crystal  space group  case  functional  remark  result
Sr3Ta6Si4O26  P-62m, No. 189  -  r²SCAN  -  rms displacement at 298 K (Sr, c) 0.110 Å; rms displacement at 298 K (Sr, perpendicular to c) 0.132 Å; rms displacement at 298 K (Ta, c) 0.065 Å; rms displacement at 298 K (Ta, perpendicular to c) 0.065 Å; rms displacement at 298 K (Si, c) 0.063 Å; rms displacement at 298 K (Si, perpendicular to c) 0.065 Å
Sc2SiO4(CO3)  P-1  electrons  HSE06 with spin–orbit coupling  -  Seebeck coefficient at 900 K (doping 1e+18 per cm³) -797 μV/K; Seebeck coefficient at 900 K (doping 1e+19 per cm³) -598 μV/K; Seebeck coefficient at 900 K (doping 1e+20 per cm³) -400 μV/K; Seebeck coefficient at 900 K (doping 1e+21 per cm³) -200 μV/K
lead tin telluride Pb7SnTe8  Fm-3m, No. 225  hole transport  r²SCAN with spin–orbit coupling  The undoped crystal's own electrons and holes change the coefficient by 10 μV/K or more up to 10¹⁹ per cm³ at 300 K, up to 10¹⁹ at 600 K and up to 10²⁰ at 900 K, and the second set's often at heavier doping and lower temperature too. Those values, of which some even have their sign reversed, hang on the overlap, and on giving electrons and holes the same relaxation time. r2SCAN can close a real gap. HSE06 gives these bands no gap  Seebeck coefficient at 900 K (doping 1e+18 per cm³) -29 μV/K; Seebeck coefficient at 900 K (doping 1e+19 per cm³) 15 μV/K; Seebeck coefficient at 900 K (doping 1e+20 per cm³) 210 μV/K; Seebeck coefficient at 900 K (doping 1e+21 per cm³) 106 μV/K
Ag2CdSiSe2S2  Fmm2, No. 42  -  r²SCAN  -  elastic constant (C44) 15.0 GPa; elastic constant (C55) 21.3 GPa; elastic constant (C66) 10.1 GPa
manganese fluoride MnF3  C2/c, No. 15  T = 600 K  r²SCAN+U  -  lattice thermal conductivity (a) 2.4 W/(m K); lattice thermal conductivity (b) 1.9 W/(m K); lattice thermal conductivity (c) 2.6 W/(m K)
copper indium zirconium selenide CuInZrSe3  Cmcm, No. 63  -  r²SCAN  -  electron Frohlich coupling 1.15; electron polaron binding 22 meV; electron polaron mass 0.60 m_e; hole Frohlich coupling 0.783; hole polaron binding 15 meV; hole polaron mass 0.29 m_e
praseodymium chromium oxide PrCrO3  Pnma, No. 62  T = 300 K  r²SCAN+U  -  frequency below which heat is carried (50%) 59 cm-1; frequency below which heat is carried (90%) 250 cm-1
potassium titanium oxide K2TiO3  Cmcm, No. 63  n-type carriers  HSE06 with spin–orbit coupling  -  Seebeck coefficient at 600 K (doping 1e+18 per cm³) -692 μV/K; Seebeck coefficient at 600 K (doping 1e+19 per cm³) -494 μV/K; Seebeck coefficient at 600 K (doping 1e+20 per cm³) -300 μV/K; Seebeck coefficient at 600 K (doping 1e+21 per cm³) -129 μV/K